Compound & Space group & System & Method & Remark & Emission peak if radiative (hole capture at charge 0) [eV] \\
\hline
InAl$_{3}$As$_{4}$ & P$\bar{4}$3m, no. 215 & Pb$_{Al}$, alloy with an ordered atomic arrangement & r²SCAN with HSE06 band edges & such peaks were too low in GaN; this method missed its lab check on levels & 1.16 \\